DFT results

Compound & Space group & Case & Functional & Remark & Result \\
\hline
ordered Ba$_{0.5}$Sr$_{0.5}$I$_2$ & P2$_1$2$_1$2$_1$, #19 & start: r²SCAN & G0W0 from r2SCAN & - & minimum direct band gap E$_g$ (G0W0 on r2SCAN) 6.04 eV; difference between the direct and fundamental band gaps (G0W0 from r2SCAN) 0.00 eV \\
Hf$_2$Sb & C2/m, #12 & - & r²SCAN & - & mass per unit volume 11.82 g/cc; energy above the convex hull of competing phases 49 meV/atom; cohesive energy 5.56 eV atom⁻¹; density of states at the Fermi level 0.47 per eV per atom \\
CaLaMgTaO6 & Pc & - & HSE & - & formation energy from the elements -3.22 eV atom⁻¹ \\
La$_6$Cu$_{16}$InAl$_6$ & Fm$\bar{3}$m, #225 & - & r²SCAN & - & formation energy from the elements -0.28 eV atom⁻¹ \\
TlBi$_{12}$O$_{20}$ & I23, #197 & - & r²SCAN & - & mass per unit volume 9.42 g/cc; energy above the convex hull of competing phases 33 meV/atom; cohesive energy 3.81 eV atom⁻¹; density of states at the Fermi level 0.36 per eV per atom \\
rock-salt thorium monocarbide & Fm$\bar{3}$m, #225 & - & r2SCAN+rVV10 & - & V/N 19.1 A^3/atom \\
Co2Ni9 & Cmcm & - & r²SCAN & - & V/N 10.6 A^3/atom \\
ZnAlAsTe & Pmn2$_1$, #31 & - & HSE & - & computed smallest direct gap 2.07 eV; computed E$_{gap}$ with SO coupling 1.89 eV \\
ScTi2N2 & Immm & - & r²SCAN & - & rigidity modulus 133 GPa; tensile modulus 321 GPa \\
Cu$_2$MgSiSe$_3$S & Cm, #8 & - & HSE & - & computed smallest direct gap 2.22 eV \\
NaBaAlWO$_6$ & F$\bar{4}$3m, #216 & (100) facet & r²SCAN & may be polar & γ$_{surf}$ 1.25 J/m2 \\
ZrCu$_4$Cd & F$\bar{4}$3m, #216 & - & r²SCAN & - & bulk modulus 142 GPa \\
Nb$_3$WC$_4$ & Pm$\bar{3}$m, #221 & (100) facet & r2SCAN+rVV10 & - & γ$_{surf}$ 1.80 J/m2 \\
Ti19N20 & Pmmm & - & r²SCAN & - & mass per unit volume 5.27 g/cc; energy above the convex hull of competing phases 45 meV/atom; cohesive energy 6.61 eV atom⁻¹; density of states at the Fermi level 0.39 per eV per atom \\
Cu$_2$Ni$_3$Mo$_2$O$_{10}$ & R$\bar{3}$m, #166 & (0001) facet, on: cation & r2SCAN+U & - & energy of adsorption of NH$_3$ at a metal or metalloid ion site -1.96 eV \\
Mg$_4$Ag$_{11}$Be & Amm2, #38 & - & r²SCAN & - & mass per unit volume 7.91 g/cc; energy above the convex hull of competing phases 58 meV/atom; cohesive energy 2.71 eV atom⁻¹; density of states at the Fermi level 0.24 per eV per atom \\